Simulation summary

- Cd16S15 [I-43m]: r²SCAN+rVV10 shear modulus 16 GPa, elastic modulus (E) 44 GPa
- Zr2NiSi4SbTe [Cmmm]: DFT-r2SCAN shear modulus 74 GPa, elastic modulus (E) 180 GPa
- B6GeLi [Cmce]: DFT-r2SCAN shear modulus 140 GPa, elastic modulus (E) 326 GPa
- Pb3Zr5 [P63/mcm]: r²SCAN+rVV10 shear modulus 46.2 GPa, elastic modulus (E) 121 GPa